* rock-salt SrO supercell with 1 of its 16 Sr atoms replaced by Ba, relaxed to zero stress: PBEsol (remark: not checked against measurements) total energy minus that of 0.937 rock-salt SrO + 0.063 rock-salt BaO 13.4 meV per formula unit